formula, space group, system, method, remark, result
alpha-nickel molybdate, C2/m, "Fe_Ni (site 2 of 2), 1/4 substitution", OFR2, -, net spin moment of the cell 10 μB; largest spin moment on one atom 3.564 μB
AgCuIn2Te4, I-42m, -, HSE06, -, formation energy -0.42 eV per atom
orthorhombic La3Bi2Te, Immm, -, HSE06, -, density of states within about 0.4 eV of the Fermi level 0.328 states/eV per atom
orthorhombic VRuCoNi, Pmmm, -, PBEsol, -, density of states within about 0.4 eV of the Fermi level 0.960 states/eV per atom; spin polarisation near the Fermi level -1.77 %; largest spin moment on one atom 0.561 μB
Zr4Ti4Zn4Ga3Si, I222, -, PBEsol, -, mean distance from Si to its 12 nearest neighbours 2.840 Å
monoclinic Sn5Ge7, Cm, "Si_Ge (site 2 of 7), 14.3% Si doping", PBEsol, -, density of states within about 0.4 eV of the Fermi level 0.103 states/eV per atom
rhombohedral La2AsTe, R-3m, -, PET-OMAD-S (machine-learned potential), -, formation energy -1.47 eV per atom
CaZnSn, F-43m, "neutral Zn vacancy, 24-atom cell", HSE06, -, density of states within about 0.4 eV of the Fermi level 0.218 states/eV per atom
rhombohedral Pt4Ag, R-3m, -, HSE06, -, computed band gap 0.00 eV
cubic NbRu2Al, Fm-3m, "Co_Al, 1/8 substitution", r²SCAN+rVV10, -, density of states within about 0.4 eV of the Fermi level 0.274 states/eV per atom; spin polarisation near the Fermi level 0.19 %; net spin moment of the cell 2.713 μB; largest spin moment on one atom 2.237 μB
tetragonal V6Ga2C (101) surface, I4/mmm, 8.8 Å thick layer, r²SCAN, -, work function 4.30 eV
AuAlClBr3, -, "I_Br (site 2 of 3) in a sheet, 1/18 substitution", HSEsol, -, computed widest gap near the Fermi level 4.431 eV; computed gap between filled and empty levels 4.431 eV
tetragonal CoPd2, I4/mmm, -, PBEsol, -, bulk modulus 208 GPa
monoclinic Sn2GeTe2Se2, C2/m, -, HISS+SOC, -, computed band gap 0.00 eV
NbPt3, I4/mmm, -, LDA, -, density of states within about 0.4 eV of the Fermi level 0.569 states/eV per atom
InAl3P2As2, R3m, "(11-20) surface, 4.0 Å film", PBEsol, -, ionization energy 5.70 eV
tetragonal Ru2AlSi, P4/mmm, "Pt_Ru, 1/16 substitution", r²SCAN+rVV10, doubtful, density of states within about 0.4 eV of the Fermi level 0.271 states/eV per atom
trigonal ordered Sr0.5Ca0.5Si2 (11-20) surface, P-3m1, 3.9 Å thick layer, r²SCAN, -, mean distance to the nearest neighbour 2.606 Å; distance between the film's outermost nuclei 2.202 Å; shortest distance between two atoms 2.310 Å
monoclinic CoNi4Si10, C2/m, "V_Ni⁰ (site 2 of 2), 45-site supercell, all Δμ = 0 relative to the elemental phases", PBEsol, -, formation energy 2.65 eV
SrW4O12, Im-3m, "neutral W interstitial, 34-atom cell, from the pure elements", HSE06, doubtful: it includes the strain energy of another functional's geometry, formation energy 6.47 eV
orthorhombic Ru3PtNi2 (100) surface, Pmma, 5.6 Å thick layer, HSEsol, doubtful: it includes the strain energy of another functional's geometry, surface energy 2.95 J/m²
monoclinic AuAsTe (001) surface, C2/m, 13.1 Å thick layer, HSE06, doubtful, electron affinity 4.46 eV
rhombohedral Ag3GaBi3S8, R-3m, "Ag_S⁰ (6-fold site), 30-site supercell, all Δμ = 0 relative to the elemental phases", r²SCAN, -, formation energy 1.33 eV
monoclinic RbCl2F (010) surface, Cm, 4.6 Å thick layer, GAM, -, computed band gap 3.17 eV
orthorhombic cesium iodate (100) surface, Pmn21, 13.1 Å thick layer, PBEsol, -, ionization energy 6.15 eV
trigonal PtCu4Ga (11-20) surface, P-3m1, 6.2 Å thick layer, r²SCAN, -, mean distance to the nearest neighbour 2.480 Å; distance between the film's outermost nuclei 4.606 Å; shortest distance between two atoms 2.416 Å
triclinic CuCo2As2O8, P-1, -, PBEsol, -, formation energy -0.96 eV per atom
monoclinic Ga2SeSTe, Cc, -, r²SCAN, -, shear modulus (Hill average) 21.02 GPa; Young's modulus (Hill average) 51.03 GPa; energy of mixing from Ga2Se2Te and Ga2S2Te in the I41md structure 0.678 meV/atom; Poisson's ratio (Hill average) 0.214; longitudinal speed of sound in a polycrystal 3.553 km/s; transverse speed of sound in a polycrystal 2.144 km/s
trigonal CoCu, P3m1, -, vdW-DF-cx, -, density of states within about 0.4 eV of the Fermi level 0.757 states/eV per atom; spin polarisation near the Fermi level -52.06 %; largest spin moment on one atom 1.623 μB
monoclinic Au7Ag3, C2/m, -, N12, -, computed band gap 0.00 eV
Li2ZnCdAs2, P-4m2, -, PBEsol, -, shear modulus (Hill average) 37.45 GPa; Young's modulus (Hill average) 91.93 GPa; elastic constant C11 108.5 GPa; elastic constant C12 25.12 GPa; elastic constant C13 35.10 GPa; elastic constant C33 98.37 GPa
rhombohedral Mg2CrMn3S8, R-3m, "V_S⁰ (next to 1 Cr, 1 Mg and 2 Mn), 28-atom supercell", PBEsol, -, density of states within about 0.4 eV of the Fermi level 0.612 states/eV per atom; spin polarisation near the Fermi level -43.24 %; net spin moment of the cell 21.32 μB; largest spin moment on one atom 3.292 μB